According to LDA, Rb2Cu2Mn2TeS3 (space group C2, #5) (remark: not the ground state; doubtful: it includes the strain energy of another functional's geometry) has a formation energy referenced to the I-4m2 phases of RbCuMnTe2 and RbCuMnS2 of 23.04 meV atom⁻¹.